Calculated properties

Compound, System, Functional, Remark, Result
clean W(110) surface, "reaction [C2H3O2]* + Ru(tmm)(CO)3 → [C2H3O2]Ru(tmm)(CO)2* + CO (Ru(tmm)(CO)3 = tricarbonyl(trimethylenemethane)ruthenium) at a full inhibitor layer of acetic acid (bound by AcOH → C2H3O2* + ½ H2; 7.4 per nm²), less one molecule per cell,, 1.48 nm² supercell, gas pressure 10 Pa", transition-state theory on optB88-vdW//r²SCAN+rVV10, not checked against measurements; a lower path may exist; an unconfirmed saddle; with estimated vibrations, "log10 of the net turnover frequency in s⁻¹ at 150 °C, neglecting competing reactions -23.6; log10 of the net turnover frequency in s⁻¹ at 250 °C, neglecting competing reactions -19.7; log10 of the net turnover frequency in s⁻¹ at 350 °C, neglecting competing reactions -17.1"
N on an outer site of S in free-standing monolayer TiS3, -, DFT-HSE06, "such sites, shapes and spins missed their lab check", "total spin moment, charge state -1 0.0 μB; shortest N–S bond length, charge state -1 1.71 angstrom; Bader partial charge on the N atom, cell charge -1 -1.18 e"
anatase TiO2 with 1 Mg for Ti and 2 interstitial H in 16 formula units, "lowest arrangement found, stress-free, space group P1, the ideal anatase cell's axes a ≤ b", r²SCAN+rVV10, not checked against measurements; includes local shifts around the defects, polar displacement parallel to a averaged over titanium sites 0.018 angstrom; avg. Ti polar shift ∥ b 0.002 angstrom; average polar shift of Ti in the c direction 0.001 angstrom; ionic dipole moment per unit volume from formal charges 2.3 μC/cm2
"V_O filled by one H in amorphous In-Ga-O, In:Ga = 2:1", "q = +1, H–Ga = 1.58 Å, H–In = 2.44 Å, nearest O at 2.70 Å from H", DFT-r2SCAN, a learned potential made the glass; this method's wavenumbers just missed their lab check, "highest hydrogen mode frequency, harmonic 1752 cm-1; H Bader charge -0.43 e"